DFT results

formula, space group, theory, elastic Debye temperature [K]
YScPt₂, P4/mmm, GGA-PBEsol, 237.3